Simulation summary

- InGa3O6 (R3), neutral vacant Ga site (site 1 of 3), 40-atom simulation cell, with respect to the elemental phases: DFT-PBE formation energy 8.37 eV
- InGaZnO4 (R3m), neutral vacant In site, 28-atom simulation cell, with respect to the elemental phases: DFT-PBEsol formation energy 8.74 eV